Simulation summary

Crystal & Symmetry & System & Theory & Remark & Largest spin moment on one atom [μB] \\
\hline
YIr$_{2}$O$_{6}$ & P$\bar{3}$1m & (11$\bar{2}$0) slab, 5.2 Å film & MS-B86bl & not the ground state & 0.799 \\
tetragonal SrCuO$_{2}$ & - & Ni substituting for Cu, 1 in 8 & r2SCAN meta-GGA & - & 0.495 \\